Within DFT-LDA, SrAl2S2Se2 [Cccm, orthorhombic] is found to have an energy of formation of -1.43 eV/atom.
Lu2Mg [P6_3/mmc, hexagonal] was studied in SevenNet-0 (machine-learned potential), where its energy of formation equals 0.02 eV/atom.
CoNi2Pt3Cu6 [C2/m, monoclinic] was studied in GGA-PBEsol, where its energy of formation equals 0.01 eV/atom.
Within GGA-PBEsol, HfVTi2N4 [Pmm2, orthorhombic] is found to have an energy of formation of -1.62 eV/atom.